DFT results

Within HSE06-D3(BJ)//r²SCAN+rVV10, an inhibitor layer of (dimethylamino)dimethyl(3,3,3-trifluoropropyl)silane (bound by SiMe2(C2H4CF3)(NMe2) + H* → SiC5H10F3* + C2H7N) on amorphous SiO2 with 4.1 OH per nm² (1.45 nm² cell) (remark: r2SCAN+rVV10 missed its lab check on layers' densities and losses; one patch of a glass that a learned potential made; the slab has a lower form) is found to have a saturation coverage (until sites run out or further molecules gain over 0.5 eV less than the first) of 2.1 molecules per nm². Within r²SCAN+rVV10, the reaction [C2F3O2]* + HfCl4 → Cl* + [C2F3O2]HfCl3 at a full inhibitor layer of CF3COOH (bound by CF3COOH + NH2* → C2O2F3* + NH3; 3.4 per nm²) on a-Si3N4 with 4.3 NH2/nm² and 4.3 NH/nm² (slab cell with a surface area of 1.16 nm²) (remark: not checked against measurements; its edge-sharing tetrahedra may be unusually reactive; one patch of a glass that a learned potential made; the slab has a lower form) is found to have a transition-state energy (relative to the separated reactants) of 0.95 eV, an activation barrier (from the adsorbed state) of 2.04 eV, a reaction energy (from the separated reactants to the adsorbed products) of -0.11 eV and a reaction energy (from the separated reactants to the separated products) of 0.39 eV. A surface Hf atom (bonded to 6 O, and to N of the adsorbate; 1.5 Å below the adsorbate-free surface's top heavy atom) beside intact adsorbed NEt3 on hydroxylated monoclinic HfO2(-111) surface (2.3 terminal OH/nm², 2.3 bridging OH/nm²) (at a coverage of 0.76/nm²) was studied in r²SCAN ΔSCF on r²SCAN+rVV10 geometries (remark: its lab check passed, but had no case like this; its calibration, in a metal, may not carry over; less sure for a transition metal in a compound), where its core-level Hf 4f7/2 binding energy (from the vacuum level of the adsorbate-free surface, calibrated to one measured line) equals 21.55 eV. Chlorine incorporated on the selenium sublattice in α-GeSe was studied in r²SCAN+rVV10 with HSE06 band edges (remark: this method missed its lab check), where its transition level above valence band (+1/-1) equals 1.21 eV and its transition level below conduction band (+1/-1) equals 0.15 eV. the reaction Rh(CH2CHCHCH2)Cp(g) + 9 NH3(g) → Rh(s) + 9 HCN(g) + 29/2 H2(g) was studied in CCSD(T) with measured sublimation enthalpies, where its reaction enthalpy at 298 K equals 13.96 eV. Within RPBE//rev-vdW-DF2, N(CH3)2-covered Si-terminated Mo5Si3(110) (lateral cell area: 1.01 nm²) (remark: not checked against measurements; a forced packing, past saturation) is found to have a mean formation energy per adsorbate (7.0 per nm², against CH4(g), NH3(g) and H2(g)) of 3.62 eV. Within ωB97M-V/SMD//B3LYP-D4, the second transition state in the aqueous cleavage of the Ge-Ge bond of Ge(GeH3)(OH)2-GeH3 (a cluster model of germanium) by water (helped by H3PO4) (3 further explicit waters, etchant at 1 mol/L, direct path with no adduct; at this point: 2 H transfers) is found to have an intrinsic atomic orbital charge on the central Ge of 1.36 e and an intrinsic atomic orbital charge on the leaving Ge of -0.18 e. Within r²SCAN on r²SCAN+rVV10 geometries, a surface Al atom (bonded to 6 Ni and 3 Al, and to F of the adsorbate; 0.2 Å above the adsorbate-free surface's top heavy atom) beside reacted ClF3 (split into Cl (on Al and Ni) and 3 × F (on Al)) on pristine NiAl (110) facet (at a coverage of 1.08/nm²) (remark: other products may be lower) is found to have a Bader charge of Al (ground state) of 1.94 e and a Bader charge of Al (with the core hole, counting its charge) of 0.78 e. adsorbed Ti(CH3C(CH2)CH3)(CH3)Cl2 on the aluminum-terminated (110) surface of Al3Ti was studied in rev-vdW-DF2, where its longest Ti-Cl bond length within the adsorbate equals 2.48 Å. Within rev-vdW-DF2, NH2NH on F-precovered Ir(111) (13.6 F/nm²) (lateral cell area: 1.03 nm²) is found to have a shortest bond from adsorbate N to surface Ir of 1.95 Å, a longest N-H bond length within the adsorbate of 1.07 Å and a N-N bond length within the adsorbate of 1.26 Å. An In atom (neighbours O at 2.09, 2.14, 2.15, 2.18 and 2.31 Å; nearest metal Ga at 3.06 Å; 2.05 Å from the defect) at an O vacancy (charge +1; the missing O was bonded to 2 In and 1 Zn; nearest metals In at 2.0 Å, In at 2.1 Å, Zn at 2.1 Å, Ga at 2.9 Å and Zn at 3.4 Å) in amorphous InGaZnO4 (cooled at 3 K/ps) was studied in LAK on r²SCAN geometries (remark: not checked against measurements; a learned potential made the glass; the isotropic part lacks core polarization; this form is never the stable one in HSE06), where its isotropic ¹¹⁵In hyperfine coupling equals 870 MHz, its principal ¹¹⁵In hyperfine value (smallest in size) equals 835 MHz, its principal ¹¹⁵In hyperfine value (middle in size) equals 840 MHz and its principal ¹¹⁵In hyperfine value (largest in size) equals 934 MHz. Within LDA, the polar Pca2₁ phase of Hf0.5Zr0.5O2 with 18.8 cat.% Lu and compensating vacancies on 4.69% of O sites (cell and ions relaxed to zero stress, single Hf13Zr13Lu6O61 SQS cell) (remark: not checked against measurements; the polar phase is strongly distorted) is found to have a mean optical permittivity of 5.10. Within ωB97M-V//ωB97X-D3(BJ), C2H5⁺ → CH2⁺ + CH3 (gas phase) (parent molecule: ethyl radical) (remark: not checked against measurements) is found to have a dissociation energy at 0 K of 6.56 eV. the polar Pca2₁ phase of ZrO2 with 3.12 cat.% Ba and compensating vacancies on 1.56% of O sites (0 GPa, one Zr31BaO63 quasirandom supercell, spatially uniform +P to −P switching, cross-plane oxygen motion through Pbcm) was studied in PBEsol (remark: the same calculation in r2SCAN+rVV10 missed its lab check; real films switch at far lower fields), where its intrinsic coercive field from the path's steepest slope (forward) equals 14.8 MV/cm and its intrinsic coercive field from the path's steepest slope (backward) equals 14.8 MV/cm. Within r2SCAN, an O atom (bonded to 3 In and 1 Ga; 2.60 Å from the defect) at an O vacancy holding one H (charge -1; as H on metal; the missing O was bonded to 2 In and 1 Ga; nearest metals In at 1.9 Å, Ga at 2.1 Å, In at 2.3 Å, Zn at 2.7 Å and Zn at 3.2 Å) in amorphous InGaZnO_x (In/Ga/Zn molar ratio 2/1/1) (remark: such values missed their lab check; a learned potential made the glass; it may ionize in a larger cell; metals trap two of the electrons, and in HSE06 such forms are almost never as stable as charge +1) is found to have a quadrupole coupling C_Q of ¹⁷O of -3.76 MHz and a field-gradient asymmetry η of 0.88. Within r2SCAN, YIr2Si2 (#139) (remark: not checked against measurements) is found to have a share of the Fermi surface area (open sheets) of 71 % and a share of the Fermi surface area (closed hole pockets) of 29 %. Within r2SCAN, an O atom (bonded to 3 In and 1 Ga; 2.98 Å from the defect) at an O vacancy (charge 0; the missing O was bonded to 1 In and 2 Ga; nearest metals Ga at 1.5 Å, In at 1.7 Å, Ga at 2.9 Å, In at 3.0 Å and Zn at 3.2 Å) in amorphous InGaZnO_x (In/Ga/Zn molar ratio 4/2/3) (remark: such values missed their lab check; a learned potential made the glass) is found to have a quadrupole coupling C_Q of ¹⁷O of 1.58 MHz and a field-gradient asymmetry η of 0.74. Within ωB97M-V//r²SCAN+rVV10, Si2Cl6 adsorbed on bare β-Ga2O3(010) (coverage 0.73 per nm², reacted: split into Si2Cl4 (on O) and 2 × Cl (on Ga), 2 Si-Cl bonds opened) (remark: not checked against measurements; the surface is metastable, as it has a lower form; other products may be lower) is found to have a reactive adsorption energy from the gas (negative if exothermic) of -5.53 eV. the addition of H⁺ and NCS⁻ to [TaO(OH)3(H2O)2](aq) with loss of H2O to produce [Ta(NCS)(OH)4(H2O)](aq) (ligand, in any protonation state: thiocyanate) was studied in ωB97M-V/C-PCM//B3LYP-D4 with no outer waters and a literature proton hydration energy (remark: not checked against measurements, and ωB97M-V/SMD's mean absolute error on binding constants is 8.1 log units), where its log10 of the equilibrium constant at 25 °C equals 6.7. Within PBE0-D3(BJ)//ωB97X-D3(BJ), gaseous MoBr(CO)2⁻ (triplet, anion of: bromodicarbonylmolybdenum) (remark: the singlet is spin-contaminated, so the true gap may differ much) is found to have an electronic energy of the singlet relative to the triplet of 0.19 eV. the aqueous oxidation of the Si-Si bond of Si(SiH3)(NH2)(OH)-SiH3 (a cluster model of silicon with nitrogen) by HO2⁻ (with 3 extra water molecules treated explicitly, 1 mol L⁻¹ etchant, oxidation via a multistep mechanism) was studied in r²SCAN-D4/SMD//B3LYP-D4 (remark: this method missed its lab check), where its Gibbs energy barrier at 25 °C (largest rise from the reactants or any minimum reached first) equals 32.4 kJ/mol and its log10 of the Eyring rate per bond in s⁻¹ (25 °C, 1 mol/L of etchant) equals 7.1. Within RPBE ΔSCF on r²SCAN+rVV10 geometries, a surface Co atom (bonded to 9 Co, and to O of the adsorbate; 0.1 Å above the adsorbate-free surface's top heavy atom; one of 2 alike) beside intact adsorbed acetylacetone (enol) on pristine cobalt (0001) substrate (at a coverage of 1.19/nm²) (remark: its lab check passed, but had no case like this; its calibration, in a metal, may not carry over; about the mean of a spin-split line) is found to have a core-level Co 2p3/2 binding energy (from the Fermi level, calibrated to one measured line) of 778.09 eV. gaseous GaHI2 (name: hydridodiiodogallium) was studied in binary-encounter-Bethe (BEB) theory on Hartree-Fock orbitals with an ωB97M-V threshold (remark: not checked against measurements), where its total electron-impact ionization cross section at 10 eV equals 0.0940 Å², its total electron-impact ionization cross section at 12 eV equals 1.31 Å², its total electron-impact ionization cross section at 15 eV equals 3.97 Å², its total electron-impact ionization cross section at 20 eV equals 7.49 Å², its total electron-impact ionization cross section at 30 eV equals 11.3 Å² and its total electron-impact ionization cross section at 50 eV equals 13.4 Å². the TiSi2(001)/Cl/TiSi2(001) sandwich structure (C54 TiSi2, 11.9 Cl atoms per nm²) (stack given bottom-up, no twist between close-packed rows, shortest axis a, longest axis c) was studied in PBEsol (remark: the same calculation in r2SCAN missed its lab check; an idealized interface; a lower structure may exist), where its work of separation (at the weakest cut) equals 0.27 J/m².